Computed values

## Hf5Bi4 (space group I4/m)
PET-OMat-S (machine-learned potential) results
GH: 24.27 GPa
Young's modulus E in the Hill approximation: 64.29 GPa
stiffness matrix element C11: 79.22 GPa
stiffness matrix element C12: 62.97 GPa
stiffness matrix element C13: 46.21 GPa
stiffness matrix element C33: 81.23 GPa

## Al4Cu15Ag (space group No. 123)
PET-OMat-S (machine-learned potential) results
GH: 45.34 GPa
Young's modulus E in the Hill approximation: 121.5 GPa
stiffness matrix element C11: 153.8 GPa
stiffness matrix element C12: 112.8 GPa
stiffness matrix element C13: 112.7 GPa
stiffness matrix element C33: 152.7 GPa

## Mo3Ta4 (space group No. 12)
EAM (force field) results
GH: 86.10 GPa
Young's modulus E in the Hill approximation: 228.0 GPa
polycrystalline Poisson's ratio ν (Hill average): 0.324
vL (polycrystal): 4.826 km/s
transverse elastic wave velocity in the polycrystal: 2.463 km/s
Debye temperature (elastic): 320.1 K

## Ir4Co4RhTi3 (space group No. 10)
PET-OMat-S (machine-learned potential) results
GH: 126.5 GPa
Young's modulus E in the Hill approximation: 320.3 GPa
ω_max(Γ) of the simulation cell: 276.3 cm-1
ΔH_mix relative to Ti3RhCo8 (P2/m) and Ti3RhIr8 (P2/m): -10.60 meV/atom
polycrystalline Poisson's ratio ν (Hill average): 0.266
vL (polycrystal): 5.500 km/s

## AlScO3 perovskite (space group No. 62)
r²SCAN results
GH: 131.6 GPa
Young's modulus E in the Hill approximation: 331.2 GPa
polycrystalline Poisson's ratio ν (Hill average): 0.258
vL (polycrystal): 9.702 km/s
transverse elastic wave velocity in the polycrystal: 5.537 km/s
Debye temperature (elastic): 871.8 K
experiment: shear modulus 140 GPa (perovskite, isotropic aggregate value), longitudinal speed of sound 9.25 km/s (polycrystal, bulk density 4.15 g/cm3), transverse speed of sound 5.72 km/s (perovskite, isotropic aggregate)

## Ag6Al (space group R-3)
MACE-MPA-0 (machine-learned potential) results
GH: 21.21 GPa
Young's modulus E in the Hill approximation: 58.56 GPa
stiffness matrix element C11: 121.2 GPa
stiffness matrix element C12: 66.44 GPa
stiffness matrix element C13: 56.31 GPa
stiffness matrix element C33: 136.1 GPa

## Al4CoIr2 (space group No. 166)
SevenNet-l3i5 (machine-learned potential) results
GH: 44.11 GPa
Young's modulus E in the Hill approximation: 122.1 GPa
stiffness matrix element C11: 244.1 GPa
stiffness matrix element C12: 150.5 GPa
stiffness matrix element C13: 134.0 GPa
stiffness matrix element C33: 260.8 GPa

## LaNi2SbN (space group Cmcm)
MACE-MPA-0 (machine-learned potential) results
GH: 36.28 GPa
Young's modulus E in the Hill approximation: 96.49 GPa
polycrystalline Poisson's ratio ν (Hill average): 0.330
vL (polycrystal): 4.252 km/s
transverse elastic wave velocity in the polycrystal: 2.143 km/s
Debye temperature (elastic): 281.1 K

## Fe4Co5Al3 (space group Imm2)
PET-OMat-S (machine-learned potential) results
GH: 102.3 GPa
Young's modulus E in the Hill approximation: 262.5 GPa
ω_max(Γ) of the simulation cell: 364.8 cm-1
ΔH_mix relative to Fe3Al (Fm-3m) and Co3Al (Fm-3m): -125.1 meV/atom
polycrystalline Poisson's ratio ν (Hill average): 0.283
vL (polycrystal): 6.852 km/s

## SnHfSc (space group No. 129)
PET-OMat-S (machine-learned potential) results
GH: 33.18 GPa
Young's modulus E in the Hill approximation: 87.08 GPa
stiffness matrix element C11: 95.69 GPa
stiffness matrix element C12: 69.27 GPa
stiffness matrix element C13: 52.24 GPa
stiffness matrix element C33: 166.5 GPa

## SnNb4Ca4Ge3 (space group No. 38)
PET-MAD-S 1.6 (machine-learned potential) results
GH: 37.51 GPa
Young's modulus E in the Hill approximation: 95.31 GPa
ω_max(Γ) of the simulation cell: 247.0 cm-1
ΔH_mix relative to CaNbGe (I4/mmm) and CaNbSn (I4/mmm): 12.20 meV/atom
polycrystalline Poisson's ratio ν (Hill average): 0.271
vL (polycrystal): 4.757 km/s

## Ti5Zn4Al (space group P4/mmm)
r²SCAN results
remark: doubtful
GH: 69.33 GPa
Young's modulus E in the Hill approximation: 173.7 GPa
stiffness matrix element C11: 207.5 GPa
stiffness matrix element C12: 49.53 GPa
stiffness matrix element C13: 93.59 GPa
stiffness matrix element C33: 166.2 GPa

## AlCs2F5 (space group No. 123)
SevenNet-l3i5 (machine-learned potential) results
GH: 13.60 GPa
Young's modulus E in the Hill approximation: 34.18 GPa
stiffness matrix element C11: 41.98 GPa
stiffness matrix element C12: 4.59 GPa
stiffness matrix element C13: 15.37 GPa
stiffness matrix element C33: 67.32 GPa

## YSc2Ti3Pt3 (space group Amm2)
SevenNet-l3i5 (machine-learned potential) results
GH: 19.30 GPa
Young's modulus E in the Hill approximation: 54.74 GPa
ω_max(Γ) of the simulation cell: 237.3 cm-1
ΔH_mix relative to ScTiPt (P-62m) and YTiPt (P-62m): 3.396 meV/atom
polycrystalline Poisson's ratio ν (Hill average): 0.418
vL (polycrystal): 3.999 km/s

## KFr2I3 (space group No. 164)
SG4 results
GH: 4.27 GPa
Young's modulus E in the Hill approximation: 11.06 GPa
stiffness matrix element C11: 13.90 GPa
stiffness matrix element C12: 5.13 GPa
stiffness matrix element C13: 7.57 GPa
stiffness matrix element C33: 12.73 GPa

## Al4NiY2Si2 (space group No. 139)
PET-OMat-S (machine-learned potential) results
GH: 55.81 GPa
Young's modulus E in the Hill approximation: 139.4 GPa
stiffness matrix element C11: 156.6 GPa
stiffness matrix element C12: 63.08 GPa
stiffness matrix element C13: 51.53 GPa
stiffness matrix element C33: 188.7 GPa

## Al2In2ScN5 (space group No. 8)
GGA-PBEsol results
GH: 65.33 GPa
Young's modulus E in the Hill approximation: 172.5 GPa
ω_max(Γ) of the simulation cell: 694.5 cm-1
polycrystalline Poisson's ratio ν (Hill average): 0.320
vL (polycrystal): 6.964 km/s
transverse elastic wave velocity in the polycrystal: 3.583 km/s

## SbScO3 (space group No. 160)
r²SCAN results
GH: 36.60 GPa
Young's modulus E in the Hill approximation: 96.46 GPa
stiffness matrix element C11: 186.6 GPa
stiffness matrix element C12: 95.75 GPa
stiffness matrix element C13: 44.47 GPa
stiffness matrix element C33: 106.1 GPa

## HfK2HF5 (space group No. 38)
GGA-PBEsol results
GH: 24.51 GPa
Young's modulus E in the Hill approximation: 63.98 GPa
ω_max(Γ) of the simulation cell: 1199 cm-1
polycrystalline Poisson's ratio ν (Hill average): 0.305
vL (polycrystal): 4.216 km/s
Debye temperature (elastic): 314.1 K

## Au4Ta2NbZr3 (space group No. 38)
PET-MAD-S 1.6 (machine-learned potential) results
GH: 46.47 GPa
Young's modulus E in the Hill approximation: 124.8 GPa
ω_max(Γ) of the simulation cell: 187.8 cm-1
ΔH_mix relative to Nb2TaAu2 (I4/mmm) and Zr2TaAu2 (I4/mmm): -5.290 meV/atom
polycrystalline Poisson's ratio ν (Hill average): 0.343
vL (polycrystal): 3.823 km/s

## Al10AsP7Sb2 (space group No. 6)
PET-OMat-S (machine-learned potential) results
GH: 38.00 GPa
Young's modulus E in the Hill approximation: 98.58 GPa
ω_max(Γ) of the simulation cell: 347.4 cm-1
ΔH_mix relative to Al5As4Sb (R-3m) and Al5P4Sb (R-3m): 2.711 meV/atom
polycrystalline Poisson's ratio ν (Hill average): 0.297
vL (polycrystal): 5.965 km/s

## MgZnTe2 (space group Pmn21)
PET-OMAD-S+D3(BJ) (machine-learned potential) results
GH: 15.61 GPa
Young's modulus E in the Hill approximation: 41.98 GPa
polycrystalline Poisson's ratio ν (Hill average): 0.345
vL (polycrystal): 3.680 km/s
transverse elastic wave velocity in the polycrystal: 1.790 km/s
Debye temperature (elastic): 194.0 K

## AgAuK2O4 (space group No. 38)
GGA-PBEsol results
GH: 15.45 GPa
Young's modulus E in the Hill approximation: 40.10 GPa
polycrystalline Poisson's ratio ν (Hill average): 0.297
vL (polycrystal): 3.311 km/s
transverse elastic wave velocity in the polycrystal: 1.778 km/s

## GaLa2Te (space group No. 166)
MACE-MPA-0 (machine-learned potential) results
GH: 18.35 GPa
Young's modulus E in the Hill approximation: 48.35 GPa
stiffness matrix element C11: 63.14 GPa
stiffness matrix element C12: 26.73 GPa
stiffness matrix element C13: 37.59 GPa
stiffness matrix element C33: 70.71 GPa